At the HSE06+D3(BJ)//r2SCAN+rVV10 level, a lone Mo atom adsorbed on F-covered Si(100)-2×1 (two F per dimer, one on each Si atom) (including any reaction with the surface) (remark: the same calculation in r2SCAN+rVV10 missed its lab check; an atom lies within the surface; it reacts with the surface, and a lower structure may well be missing) shows an atomic binding energy to the surface, referenced to the atom in vacuum (positive if bound) of 2.77 eV.
At the HSE06+D3(BJ)//r2SCAN+rVV10 level, a lone Au adatom on an octahedrally coordinated (1T) HfS2 monolayer (unreacted with the surface) (remark: the same calculation in r2SCAN+rVV10 missed its lab check; rests on an intact structure that is metastable against reacting with the surface; the program warned about an electronic state) shows an atomic binding energy to the surface, referenced to the atom in vacuum (positive if bound) of 1.05 eV.
According to PBEsol, a single Pd adatom on α-cristobalite SiO2(101) with 4.9 single silanols per nm² (unreacted with the surface) (remark: the same calculation in r2SCAN+rVV10 missed its lab check) has an atomic binding energy to the surface, referenced to the atom in vacuum (positive if bound) of 1.60 eV.
At the rev-vdW-DF2 level, Mn/GaN(10-10) (single adatom, bare surface) (unreacted with the surface) (remark: the same calculation in r2SCAN+rVV10 missed its lab check) shows an atomic binding energy to the surface, referenced to the atom in vacuum (positive if bound) of 2.33 eV.
At the rev-vdW-DF2 level, a single Ag adatom on monolayer WSe2 (unreacted with the surface) (remark: the same calculation in r2SCAN+rVV10 missed its lab check) shows an atomic binding energy to the surface, referenced to the atom in vacuum (positive if bound) of 0.59 eV.
At the PBEsol level, a single Bi adatom on Cu(100) (unreacted with the surface) (remark: the same calculation in r2SCAN+rVV10 missed its lab check) shows an atomic binding energy to the surface, referenced to the atom in vacuum (positive if bound) of 3.66 eV.
At the r2SCAN+rVV10 level, an individual Mo atom on the (111) surface of Pt (unreacted with the surface) (remark: this method missed its lab check; the program warned about an electronic state) shows an atomic binding energy to the surface, referenced to the atom in vacuum (positive if bound) of 4.50 eV.
According to PBEsol, a single Sb adatom on TiN(111), with a full layer of NH in the places of the next N (unreacted with the surface) (remark: the same calculation in r2SCAN+rVV10 missed its lab check; an idealized termination) has an atomic binding energy to the surface, referenced to the atom in vacuum (positive if bound) of 0.36 eV.
According to PBEsol, a single Cu adatom on bare RuAl(110) (unreacted with the surface) (remark: the same calculation in r2SCAN+rVV10 missed its lab check) has an atomic binding energy to the surface, referenced to the atom in vacuum (positive if bound) of 3.50 eV.
At the r2SCAN+rVV10 level, the Mo monomer on monolayer MoS2 (unreacted with the surface) (remark: this method missed its lab check) shows an atomic binding energy to the surface, referenced to the atom in vacuum (positive if bound) of 1.16 eV.
At the RPBE level, Rh/TaC(100) (single adatom, bare surface) (unreacted with the surface) (remark: the same calculation in r2SCAN+rVV10 missed its lab check) shows an atomic binding energy to the surface, referenced to the atom in vacuum (positive if bound) of 4.23 eV.
According to r2SCAN+rVV10, a single Mo adatom on bare C54-TiSi2(001) (unreacted with the surface) (remark: this method missed its lab check; rests on an intact structure that is metastable against reacting with the surface; the thin slab distorts; the surface is metastable, as it has a lower form) has an atomic binding energy to the surface, referenced to the atom in vacuum (positive if bound) of 3.87 eV.
At the r2SCAN+rVV10 level, Ru/AlN(10-10) (single adatom, bare surface) (unreacted with the surface) (remark: this method missed its lab check) shows an atomic binding energy to the surface, referenced to the atom in vacuum (positive if bound) of 3.03 eV.
At the r2SCAN+rVV10 level, a single Ir adatom on bare wurtzite ZnO(10-10) (unreacted with the surface) (remark: this method missed its lab check; rests on an intact structure that is metastable against reacting with the surface) shows an atomic binding energy to the surface, referenced to the atom in vacuum (positive if bound) of 2.76 eV.
According to r2SCAN+rVV10, an individual Pt atom on the (110) surface of Ta (unreacted with the surface) (remark: this method missed its lab check) has an atomic binding energy to the surface, referenced to the atom in vacuum (positive if bound) of 7.58 eV.
According to RPBE, an isolated Mo atom on pristine W2N(001) (tetragonal, prototype β-Mo2N) (unreacted with the surface) (remark: the same calculation in r2SCAN+rVV10 missed its lab check; rests on an intact structure that is metastable against reacting with the surface; the surface is metastable, as it has a lower form) has an atomic binding energy to the surface, referenced to the atom in vacuum (positive if bound) of 3.82 eV.
At the RPBE level, a single Al adatom on Ru(0001), with a full layer of H in fcc hollows (unreacted with the surface) (remark: the same calculation in r2SCAN+rVV10 missed its lab check) shows an atomic binding energy to the surface, referenced to the atom in vacuum (positive if bound) of 2.34 eV.
At the PBEsol level, a single Ru adatom on bare cubic TaN(100), distorted (unreacted with the surface) (remark: the same calculation in r2SCAN+rVV10 missed its lab check; rests on an intact structure that is metastable against reacting with the surface; a soft, vacancy-free slab, unlike the real crystal) shows an atomic binding energy to the surface, referenced to the atom in vacuum (positive if bound) of 5.42 eV.
At the HSE06+D3(BJ)//r2SCAN+rVV10 level, a single Mo adatom on bare Si0.5Ge0.5(100), with buckled dimers (p(2×2)) (unreacted with the surface) (remark: the same calculation in r2SCAN+rVV10 missed its lab check; may include a change of the surface itself; rests on an intact structure that is metastable against reacting with the surface; the program warned about an electronic state) shows an atomic binding energy to the surface, referenced to the atom in vacuum (positive if bound) of 3.58 eV.
At the rev-vdW-DF2 level, a single W adatom on bare InP(110) (including any reaction with the surface) (remark: the same calculation in r2SCAN+rVV10 missed its lab check; it reacts with the surface, and a lower structure may well be missing) shows an atomic binding energy to the surface, referenced to the atom in vacuum (positive if bound) of 6.10 eV.
According to PBEsol, a single Al atom on pristine α-Al2O3(0001) (unreacted with the surface) (remark: the same calculation in r2SCAN+rVV10 missed its lab check) has an atomic binding energy to the surface, referenced to the atom in vacuum (positive if bound) of 2.74 eV.
At the RPBE level, an individual Bi atom on the (110) surface of Mo (unreacted with the surface) (remark: the same calculation in r2SCAN+rVV10 missed its lab check) shows an atomic binding energy to the surface, referenced to the atom in vacuum (positive if bound) of 3.75 eV.
According to HSE06+D3(BJ)//r2SCAN+rVV10, a single Cu adatom on bare monoclinic HfO2(-111) (unreacted with the surface) (remark: the same calculation in r2SCAN+rVV10 missed its lab check) has an atomic binding energy to the surface, referenced to the atom in vacuum (positive if bound) of 1.29 eV.
According to r2SCAN+rVV10, an individual Al atom on the (0001) surface of Ti (unreacted with the surface) (remark: this method missed its lab check; the slab's magnetism may be an artefact) has an atomic binding energy to the surface, referenced to the atom in vacuum (positive if bound) of 3.66 eV.